Computed values

Task: estimate the WC result for the Ni_V defect in trirutile Ta2VO6 (1 in 4) (remark: not the ground state; doubtful: the moment doesn't fit the electron count, so bands are partly filled on this k-mesh).
Answer: total magnetization of the cell 10.08 μB and maximum spin magnetic moment on a single atom 2.288 μB

Task: estimate the PBEsol result for the Co_Pt defect in PtCu3 (space group #221) (1 in 8) (remark: doubtful).
Answer: total magnetization of the cell 1.656 μB